Calculated properties

compound & system & method & remark & result \\
\hline
a-InGaZnO (In:Ga:Zn = 1:3:2) & O atom (bonded to 1 In, 1 Ga and 1 Zn; 2.98 Å from the defect) at an O vacancy (charge +2; the missing O was bonded to 3 Ga; nearest metals Ga at 2.3 Å, Ga at 2.6 Å, Ga at 2.8 Å, Ga at 2.8 Å and Zn at 2.9 Å) & r²SCAN & not checked against measurements; a learned potential made the glass; without the cell's charged background, about 0.2 eV higher per unit of positive charge; with the core hole its sign may differ & initial-state O 1s binding-energy shift (relative to its element's mean in the defect-free film) 0.12 eV; initial-state O 1s binding-energy shift (relative to the same atom without the defect) 0.23 eV \\
InGaZnO$_4$ in a low-density amorphous state at 5.53 g/cm³ & O atom (bonded to 1 In and 2 Ga; 3.68 Å from the defect) at interstitial H (charge -1; as H on metal; nearest metals Zn at 1.7 Å, In at 1.9 Å, Zn at 2.9 Å, In at 2.9 Å and In at 3.4 Å) & r²SCAN & not checked against measurements; a learned potential made the glass; usually not the lowest form at this charge; without the cell's charged background, about 0.2 eV higher per unit of positive charge; with the core hole its sign may differ & initial-state O 1s binding-energy shift (relative to its element's mean in the defect-free film) 0.76 eV; initial-state O 1s binding-energy shift (relative to the same atom without the defect) 0.01 eV \\
amorphous GaZnO_x (Ga/Zn = 5/1) & O atom (neighbours Ga at 1.77 Å (which has 4 O), Ga at 1.79 Å (4 O)), defect-free, quenched sample 2 & r²SCAN & not checked against measurements; a learned potential made the glass & initial-state O 1s binding-energy shift (relative to its element's mean in the defect-free film) -0.91 eV \\
a-InGaZnO (In:Ga:Zn = 4:1:1) & O atom (bonded to 1 In, 1 Ga and 1 Zn; 3.54 Å from the defect) at interstitial H (charge +1; as a hydroxyl; nearest metals In at 2.3 Å, In at 2.6 Å, Zn at 2.6 Å, In at 2.6 Å and In at 2.8 Å) & r²SCAN & not checked against measurements; a learned potential made the glass; without the cell's charged background, about 0.2 eV higher per unit of positive charge; with the core hole its sign may differ & initial-state O 1s binding-energy shift (relative to its element's mean in the defect-free film) 0.18 eV; initial-state O 1s binding-energy shift (relative to the same atom without the defect) 0.04 eV \\
amorphous In-Zn oxide (In:Zn = 1:2) & O atom (bonded to 2 In and 2 Zn; 2.87 Å from the defect) at interstitial H (charge -1; as H on metal; nearest metals Zn at 1.6 Å, Zn at 1.8 Å, Zn at 2.3 Å, Zn at 3.1 Å and In at 3.3 Å) & r²SCAN & not checked against measurements; a learned potential made the glass; usually not the lowest form at this charge; includes a lasting rearrangement of the glass; without the cell's charged background, about 0.2 eV higher per unit of positive charge; with the core hole its sign may differ & initial-state O 1s binding-energy shift (relative to its element's mean in the defect-free film) -0.07 eV; initial-state O 1s binding-energy shift (relative to the same atom without the defect) 0.22 eV \\
amorphous InGaO_x (In/Ga = 3/1) & O atom (bonded to 4 In; 2.88 Å from the defect) at an O vacancy (charge 0; the missing O was bonded to 3 In; nearest metals In at 1.8 Å, In at 2.2 Å, In at 2.3 Å, In at 2.8 Å and Ga at 3.8 Å) & r²SCAN & not checked against measurements; a learned potential made the glass; with the core hole its sign may differ & initial-state O 1s binding-energy shift (relative to its element's mean in the defect-free film) 0.37 eV; initial-state O 1s binding-energy shift (relative to the same atom without the defect) 0.00 eV \\
amorphous GaZnO_x (Ga/Zn = 1/5) & O atom (bonded to 4 Zn; 2.69 Å from the defect) at an O vacancy (charge +2; the missing O was bonded to 1 Ga and 3 Zn; nearest metals Zn at 2.3 Å, Zn at 2.4 Å, Ga at 2.7 Å, Zn at 2.7 Å and Zn at 3.2 Å) & r²SCAN & not checked against measurements; a learned potential made the glass; without the cell's charged background, about 0.2 eV higher per unit of positive charge; with the core hole its sign may differ & initial-state O 1s binding-energy shift (relative to its element's mean in the defect-free film) 0.13 eV; initial-state O 1s binding-energy shift (relative to the same atom without the defect) 0.36 eV \\
amorphous InGaO_x (In/Ga = 1/2) & O atom (bonded to 2 In and 1 Ga; 2.98 Å from the defect) at interstitial H (charge -1; as a hydroxyl; nearest metals Ga at 2.5 Å, In at 2.6 Å, Ga at 2.6 Å, In at 2.8 Å and Ga at 2.9 Å) & r²SCAN & not checked against measurements; a learned potential made the glass; metals trap two of the electrons, and in HSE06 such forms are almost never as stable as charge +1; includes a lasting rearrangement of the glass; without the cell's charged background, about 0.2 eV higher per unit of positive charge; with the core hole its sign may differ & initial-state O 1s binding-energy shift (relative to its element's mean in the defect-free film) -0.84 eV; initial-state O 1s binding-energy shift (relative to the same atom without the defect) -0.19 eV \\
a-InGaZnO (In:Ga:Zn = 10:1:1) & O atom (bonded to 4 In; 3.00 Å from the defect) at interstitial H (charge +1; as a hydroxyl; nearest metals In at 2.6 Å, In at 2.7 Å, In at 2.7 Å, Ga at 2.9 Å and In at 3.0 Å) & r²SCAN & not checked against measurements; a learned potential made the glass; without the cell's charged background, about 0.2 eV higher per unit of positive charge; with the core hole its sign may differ & initial-state O 1s binding-energy shift (relative to its element's mean in the defect-free film) 0.21 eV; initial-state O 1s binding-energy shift (relative to the same atom without the defect) 0.12 eV \\
a-InGaZnO (In:Ga:Zn = 1:1:4) & O atom (bonded to 1 In, 1 Ga and 2 Zn; 2.62 Å from the defect) at interstitial H (charge -1; as H on metal; nearest metals Zn at 1.6 Å, Zn at 1.7 Å, Zn at 2.9 Å, Ga at 3.2 Å and In at 3.5 Å) & r²SCAN & not checked against measurements; a learned potential made the glass; usually not the lowest form at this charge; includes a lasting rearrangement of the glass; without the cell's charged background, about 0.2 eV higher per unit of positive charge; with the core hole its sign may differ & initial-state O 1s binding-energy shift (relative to its element's mean in the defect-free film) 0.39 eV; initial-state O 1s binding-energy shift (relative to the same atom without the defect) -0.35 eV \\
a-InGaZnO (In:Ga:Zn = 2:1:1) & O atom (bonded to 1 In and 2 Ga; 2.89 Å from the defect) at an O vacancy (charge 0; the missing O was bonded to 1 In, 1 Ga and 2 Zn; nearest metals In at 1.5 Å, Ga at 1.8 Å, Zn at 1.8 Å, Zn at 2.8 Å and Ga at 3.7 Å) & r²SCAN & not checked against measurements; a learned potential made the glass; with the core hole its sign may differ & initial-state O 1s binding-energy shift (relative to its element's mean in the defect-free film) -0.05 eV; initial-state O 1s binding-energy shift (relative to the same atom without the defect) -0.11 eV \\
a-InGaZnO (In:Ga:Zn = 1:2:1) & O atom (bonded to 1 In and 2 Ga; to 2 In and 2 Ga without the defect; 3.24 Å from the defect) at an O vacancy holding one H (charge +1; as H on metal; the missing O was bonded to 2 In and 1 Ga; nearest metals In at 2.0 Å, In at 2.1 Å, Ga at 3.0 Å, In at 3.3 Å and Zn at 3.3 Å) & r²SCAN & not checked against measurements; a learned potential made the glass; without the cell's charged background, about 0.2 eV higher per unit of positive charge; with the core hole its sign may differ & initial-state O 1s binding-energy shift (relative to its element's mean in the defect-free film) 0.29 eV; initial-state O 1s binding-energy shift (relative to the same atom without the defect) -0.40 eV \\